## Mg$_{3}$HfAu$_{4}$ (space group P4/mmm)
LDA results
density of electronic states g(E) within roughly 0.2 eV on either side of the Fermi level: 0.466 states/eV per atom

## MnFe$_{3}$Co$_{2}$Ni$_{2}$ (space group Amm2)
MACE-MPA-0 (machine-learned potential) results
VRH shear modulus G: 57.17 GPa
Young's modulus (Voigt–Reuss–Hill average): 150.2 GPa
VRH Poisson's ratio: 0.314
polycrystalline longitudinal elastic wave velocity v$_{l}$: 5.068 km/s
aggregate shear-wave velocity V$_{S}$: 2.639 km/s
elastic-constant Debye temperature T$_{D}$: 388.7 K

## Mg$_{3}$S$_{2}$Te (space group Immm)
PBEsol results
remark: without LO-TO splitting
highest optical phonon frequency at Γ: 310 cm⁻¹

## Li$_{2}$MgI$_{4}$ (space group Cmmm)
HSE06 results
formation energy: -1.34 eV per atom

## Sn$_{4}$Ge$_{2}$Se$_{3}$Te$_{3}$ (space group P2/m)
LDA results
calculated band gap E$_{g}$: 0.00 eV

## C$_{6}$Al$_{2}$Cl$_{10}$N$_{2}$S$_{4}$ (space group P-1), at 1 GPa
r2SCAN+D3(BJ) results
remark: without LO-TO splitting
highest optical phonon frequency at Γ: 1545 cm⁻¹

## CuAlSe$_{2}$ (space group P6$_{3}$/mmc)
HSE06 results
calculated band gap E$_{g}$: 1.89 eV
measured: CuAlSe2 (I-42d): band gap 2.67 eV (direct)

## P4S9 (space group P21/c), -1% uniaxial strain along [100]
rVV10 results
remark: doubtful: the k-points may have missed a band edge, or a crossing of bands
electron effective mass: 1.53 mₑ

## TiSn$_{2}$O$_{6}$ (space group P-31m)
DSH results
calculated band gap E$_{g}$: 4.88 eV

## MnBiO$_{4}$ (space group I4$_{1}$/amd), ferromagnetic alignment
r²SCAN results
maximum local spin moment: 1.794 μB

## MoPtAl (space group Cmmm)
r²SCAN results
unit-cell edge length a: 3.831 Å
unit cell dimension b: 11.54 Å
c-axis lattice parameter: 4.122 Å
ρ: 11.59 g/cm³
nearest-neighbor distance averaged over all atoms: 2.595 Å

## In$_{6}$GaP$_{7}$ (space group R3)
PBEsol results
lowest zone-center optical phonon frequency (negative if imaginary): 69.14 cm⁻¹

## Nb2Co3Al (space group P4/mmm), +1.5% biaxial strain in the (110) plane
MACE-MPA-0 (machine-learned potential) results
volume per atom: 13.6 Å^3/atom

## Zr4VGe3 (space group I4/mcm)
vdW-DF3-opt1 results
volume per atom: 17.8 Å^3/atom

## TiPd$_{2}$Ag$_{4}$ (space group C2/m), -1% uniaxial strain parallel to [010]
PBEsol results
volume per atom: 15.8 Å^3/atom

## Sr$_{2}$MgTe$_{3}$ (space group P-3m1)
r²SCAN results
calculated band gap E$_{g}$: 2.12 eV